First-principles data

| Formula | System | Theory | Remark | Result |
|---|---|---|---|---|
| amorphous Si3N4 with 4.3×10¹⁴ cm⁻² NH2 and 4.3×10¹⁴ cm⁻² NH | reaction N-H* + SiH2I2 → N-SiH2I* + HI, cell footprint 1.16 nm², gas pressure set to 10 Pa | transition-state theory on rev-vdW-DF2//r2SCAN+rVV10 | not checked against measurements; its edge-sharing tetrahedra may be unusually reactive; one patch of a glass that a learned potential made; the adsorbed by-product has given its proton to another atom; the slab has a lower form | Arrhenius activation energy for product desorption into the gas phase at 250 °C 0.95 eV; log10 k in s⁻¹ for the product desorption step at 250 °C 7.0 |
| amorphous SiO2 with 4.1 OH per nm² | reaction [C4H7O2]* + MoCl5 → Cl* + [C4H7O2]MoCl4 at a full inhibitor layer of butanoic acid (bound by nPrCOOH + OH* → C4H7O2* + H2O; 3.4 per nm²), 1.45 nm² cell, gas at 10 Pa | transition-state theory on r2SCAN+rVV10 | not checked against measurements; one patch of a glass that a learned potential made; the separated products may be too high; the slab has a lower form; with estimated vibrations | Arrhenius activation energy for product desorption into the gas phase at 400 °C 0.97 eV; log10(A_des / s⁻¹) for the gaseous product at 400 °C 19.3; log10 k in s⁻¹ for the product desorption step at 400 °C 12.1 |
| a-Al2O3 with a surface OH coverage of 7.2 per nm² | reaction O-H* + MoO2Br2 → O-MoO2Br* + HBr, cell footprint 1.11 nm², gas pressure set to 10 Pa | transition-state theory on HSE06-D3(BJ)//r2SCAN+rVV10 | not checked against measurements; one patch of a glass that a learned potential made; other bonds change too; the slab has a lower form | Arrhenius activation energy for product desorption into the gas phase at 250 °C 0.48 eV; log10 k in s⁻¹ for the product desorption step at 250 °C 10.4 |
| a-HfO2 with a surface OH coverage of 6.7 per nm² | reaction [C4H4N]* + HfCl4 → Cl* + [C4H4N]HfCl3 at a full inhibitor layer of pyrrole (bound by pyrrole + OH* → C4H4N* + H2O; 3.3 per nm²), cell footprint 1.19 nm², gas pressure set to 10 Pa | transition-state theory on r2SCAN+rVV10 | not checked against measurements; in the adsorbed product the ligand only bridges to the surface; one patch of a glass that a learned potential made; other bonds change too; with estimated vibrations | Arrhenius activation energy for product desorption into the gas phase at 250 °C 0.83 eV; log10(A_des / s⁻¹) for the gaseous product at 250 °C 19.3; log10 k in s⁻¹ for the product desorption step at 250 °C 11.3 |
| bare Cu(111) | reaction [C6H6N]* + HfCp2Cl2 → Cl* + [C6H6N]Hf(C5H5)2Cl (HfCp2Cl2 = dichlorobis(cyclopentadienyl)hafnium) at a full inhibitor layer of aniline (bound by aniline → C6H6N* + ½ H2; 5.4 per nm²), 1.48 nm² cell, gas at 10 Pa | transition-state theory on rev-vdW-DF2//r2SCAN+rVV10 | not checked against measurements; a surface atom is drawn up, over an unknown barrier; with estimated vibrations | Arrhenius activation energy for product desorption into the gas phase at 250 °C 1.05 eV; log10 k in s⁻¹ for the product desorption step at 250 °C 8.6 |
| pristine W(110) | reaction [C2H5O]* + MoCl5 → Cl* + [C2H5O]MoCl4 at a full inhibitor layer of ethanol (bound by EtOH → C2H5O* + ½ H2; 6.7 per nm²), cell footprint 1.48 nm², gas pressure set to 10 Pa | transition-state theory on r2SCAN+rVV10 | not checked against measurements; each molecule is taken to wait as the bound ion; other bonds change too; the separated products may be too high; with estimated vibrations | Arrhenius activation energy for product desorption into the gas phase at 400 °C 1.49 eV; log10(A_des / s⁻¹) for the gaseous product at 400 °C 20.2; log10 k in s⁻¹ for the product desorption step at 400 °C 9.0 |
| a-TiO2 with a surface OH coverage of 4.1 per nm² | reaction O-H* + HfI4 → O-HfI3* + HI, cell footprint 1.46 nm², gas pressure set to 10 Pa | transition-state theory on optB88-vdW//r2SCAN+rVV10 | not checked against measurements; one patch of a glass that a learned potential made | Arrhenius activation energy for product desorption into the gas phase at 250 °C 0.44 eV; log10 k in s⁻¹ for the product desorption step at 250 °C 11.0 |
| hydroxylated monoclinic ZrO2 (-111) surface with a bridging OH density of 4.5 nm⁻² | reaction [C4H10O3P]H* + Hf(NMe2)4 → [C4H10O3P]Hf(NMe2)3* + HNMe2 (Hf(NMe2)4 = tetrakis(dimethylamido)hafnium) at a full inhibitor layer of butylphosphonic acid (bound by BuPO3H2 + OH* → PC4H10O3* + H2O; 4.5 per nm²), less one molecule per cell,, cell footprint 1.33 nm², gas pressure set to 10 Pa | transition-state theory on optB88-vdW//r2SCAN+rVV10 | not checked against measurements; a chelated product may be lower; the reference layer relaxed to a lower form; with estimated vibrations | Arrhenius activation energy for product desorption into the gas phase at 250 °C 0.84 eV; log10 k in s⁻¹ for the product desorption step at 250 °C 11.4 |
| hydroxylated rutile SnO2(110), with 4.7 terminal OH and 4.7 bridging OH per nm² | reaction O-H* + SiMe3(NMe2) → O-SiMe3* + HNMe2 (SiMe3(NMe2) = (dimethylamino)trimethylsilane), cell footprint 1.29 nm², gas pressure set to 10 Pa | transition-state theory on rev-vdW-DF2//r2SCAN+rVV10 | not checked against measurements; a lower, reacted state exists; sensitive to the slab's thickness | Arrhenius activation energy for product desorption into the gas phase at 250 °C 0.39 eV; log10 k in s⁻¹ for the product desorption step at 250 °C 12.2 |
| AlN(0001) surface terminated by NH2 on three quarters of the top Al and by NH3 on the remaining quarter | reaction Ru(C6H6)(chd) → Ru(C6H6)* + chd (Ru(C6H6)(chd) = (benzene)(1,3-cyclohexadiene)ruthenium), cell footprint 1.00 nm², gas pressure set to 10 Pa | transition-state theory on optB88-vdW//r2SCAN+rVV10 | not checked against measurements; the polar slab has an unscreened field | Arrhenius activation energy for product desorption into the gas phase at 250 °C 0.69 eV; log10 k in s⁻¹ for the product desorption step at 250 °C 9.7 |
| a-Ta2O5 with a surface OH coverage of 4.7 per nm² | reaction [C2H3O2]* + Ru(tmm)(CO)3 → [C2H3O2]Ru(tmm)(CO)2* + CO (Ru(tmm)(CO)3 = tricarbonyl(trimethylenemethane)ruthenium) at a full inhibitor layer of acetic acid (bound by AcOH + OH* → C2H3O2* + H2O; 3.9 per nm²), less one molecule per cell,, cell footprint 1.27 nm², gas pressure set to 10 Pa | transition-state theory on optB88-vdW//r2SCAN+rVV10 | not checked against measurements; one patch of a glass that a learned potential made; the slab has a lower form; with estimated vibrations | Arrhenius activation energy for product desorption into the gas phase at 250 °C 0.23 eV; log10 k in s⁻¹ for the product desorption step at 250 °C 12.1 |